DFT results

Crystal & System & Functional & Remark & Result \\
\hline
clean amorphous InGaZnO4 surface & reaction SiH(NMe2)3 → SiH(NMe2)2* + NMe2* (dissociative adsorption), slab area 1.16 nm² per cell & r²SCAN+rVV10 & not checked against measurements; includes a rearrangement of the surface; one patch of a glass that a learned potential made & adsorption energy before reaction (negative if bound) -2.86 eV \\
monoclinic Ga2O3 & P on the O site, 4i Wyckoff site, 3 Ga neighbours, mean distance 1.87 Å & HSE06 & the host's gap may be too narrow; not checked against measurements & transition level above valence band (+5/+1) 2.33 eV; transition level below conduction band (+5/+1) 1.87 eV \\
amorphous mixed oxide of indium, gallium and zinc in the atomic proportions 1:3:6 & Ga atom (bonded to 4 O; 2.46 Å from the defect) at an O vacancy (charge +2; the missing O was bonded to 1 Ga and 3 Zn; nearest metals Zn at 2.0 Å, Zn at 2.1 Å, Zn at 2.1 Å, Ga at 2.5 Å and Zn at 3.2 Å) & LAK on r²SCAN geometries & such values missed their lab check; a learned potential made the glass & quadrupole coupling C_Q of ⁷¹Ga 28.0 MHz \\
the aqueous oxidation of the Si-Si bond of SiH(SiH3)2-SiH3 (a cluster model of silicon) by H2O2 & 2 further explicit waters, etchant at 1 mol/L, multistep oxidation & ωB97M-V/C-PCM//B3LYP-D4 & this method missed its lab check; the change with temperature is unreliable & log10 of the Eyring rate per bond in s⁻¹ (80 °C, 1 mol/L of etchant) -9.3 \\